Computed values

Calculations on 2H-tin(IV) sulfide with GLLB-SC yield a calculated widest gap near the Fermi level of 2.663 eV and a calculated gap between filled and empty levels of 2.663 eV. Experiment gives SnS2 (P-3m1) a band gap of 2.2 eV (298 K, direct).
With N12-SX, we obtain for a Cl dopant on an O site (Cl<sub>O</sub>) in rhombohedral SrLa<sub>2</sub>RuO<sub>6</sub> (strontium lanthanum ruthenium oxide) (No. 148) (1 of 24 replaced) (remark: doubtful) a calculated widest gap near the Fermi level of 1.607 eV and a calculated gap between filled and empty levels of 1.607 eV.
With HISS, we obtain for tetragonal CrRu<sub>5</sub>Si<sub>4</sub> (chromium ruthenium silicide) (No. 123) (remark: not the ground state; doubtful) a spin polarisation near the Fermi level of 24.68 %.
With r²SCAN+rVV10, we obtain for neutral antisite C on the Al sublattice (C<sub>Al</sub>) in trigonal Zr<sub>3</sub>W<sub>3</sub>Al<sub>2</sub>C<sub>4</sub> (zirconium tungsten aluminum carbide) (No. 164) (48-atom simulation cell, with respect to the elemental phases) a formation energy of 4.14 eV.
Calculations on the (110) surface of Sc2MoMn (P4mm) (6.4 Å film) with DFT-r2SCAN yield a surface energy of 1.58 J/m2.
Calculations on a (110) film of Ni2AgSi (about 8 Å thick (on the ordered crystal's own axes)) with DFT-PBEsol yield a lattice constant a of 3.865 Å, a lattice constant b of 6.487 Å, a mean distance to the nearest neighbour of 2.386 Å and a height between the outermost atoms of 5.968 Å.
With DFT-PBEsol, we obtain for rhombohedral calcium zirconium oxide (No. 161) a static dielectric constant of 22.5. In the lab, CaZrO3 (perovskite, Pnma) shows a static permittivity of 28 (ceramic, approximate).
Calculations on a Mo dopant on a Ta site (Mo<sub>Ta</sub>) in cubic TaCr<sub>2</sub> intermetallic (No. 227) (1 of 8 replaced) with MS-B86bl yield a substitution energy of 0.70 eV.
With DFT-r2SCAN, we obtain for a (10-10)-oriented hexagonal Ni<sub>3</sub>Pd<sub>3</sub>Ge<sub>2</sub>Si surface (No. 189) (21.5 Å slab) a density of states within about 0.2 eV of the Fermi level of 0.304 states/eV per atom.
With DFT (LDA), we obtain for neutral antisite S on the Cu sublattice (S<sub>Cu</sub>) in orthorhombic CsCuS (cesium copper sulfide) (No. 63) (simulation box of 36 atoms) (remark: doubtful) a net spin moment of the cell of 0.000 μB and a largest spin moment on one atom of 0.000 μB.
With DFT-PBEsol, we obtain for a neutral Se vacancy (V<sub>Se</sub>) (5-fold site) in rhombohedral MgY<sub>3</sub>Sc<sub>3</sub>Se<sub>8</sub> (magnesium yttrium scandium selenide) (No. 166) (simulation box of 30 atoms) a density of states within about 0.4 eV of the Fermi level of 0.326 states/eV per atom.
With r²SCAN+SOC, we obtain for a (100) slab of tetragonal TaNb<sub>2</sub>C<sub>3</sub> (tantalum niobium carbide) (No. 129) (9.4 Å slab) a calculated band gap of 0.00 eV.